B4Ni5Th2 (#12), (001)-oriented surface, spin-paired calculation | r²SCAN | surface energy: 1.66 J/m^2